a free-standing (110) film of 8 cation layers cut from polar orthorhombic (Pca21) HfO2, polar axis c, with 3 × (O replaced by NH) on each face per 36 Å² cell by r2SCAN+rVV10 (remark: not checked against measurements) → mid-film polar off-centering as a proportion of bulk, measured along the bulk off-centering direction 83 %, magnitude of the in-plane cation off-centering relative to the anions at the slab center 0.239 Å, out-of-plane polar displacement of cations relative to anions at the film centre (magnitude) 0.000 Å
a free-standing (010) film of 6 cation layers cut from polar orthorhombic (Pca21) ZrO2, polar axis c, with 1 × (O replaced by 2 F) on each face per 27 Å² cell by r2SCAN+rVV10 (remark: not checked against measurements) → mid-film polar off-centering as a proportion of bulk, measured along the bulk off-centering direction 110 %, magnitude of the in-plane cation off-centering relative to the anions at the slab center 0.318 Å, out-of-plane polar displacement of cations relative to anions at the film centre (magnitude) 0.000 Å
freestanding (011)-oriented Hf₀.₅Zr₀.₅O₂ thin film 8 cation layers thick, cut from the ferroelectric orthorhombic Pca2_1 phase, spontaneous polarization along c, Hf/Zr/Hf/Zr plane sequence, top and bottom surfaces each with 1 HCl added per 37 Å² by r2SCAN+rVV10 (remark: not checked against measurements; it may have no barrier to the lower form; only metastable) → mid-film polar off-centering as a proportion of bulk, measured along the bulk off-centering direction 60 %, magnitude of the in-plane cation off-centering relative to the anions at the slab center 0.182 Å, surface-normal component of the polar displacement at mid-thickness (cations vs. anions, toward the positive face) 0.064 Å